ordered Mg0.25Cd0.25Zn0.5O (Pm), uniaxially strained by +2% along [001]
functional: HSE06@PBE
calculated E_gap: 2.37 eV

ordered GaP0.875Sb0.125 (Cm), uniaxially strained by +4.5% along [010]
functional: GLLB-SC
hole conductivity effective mass (directional harmonic mean): 0.276 m0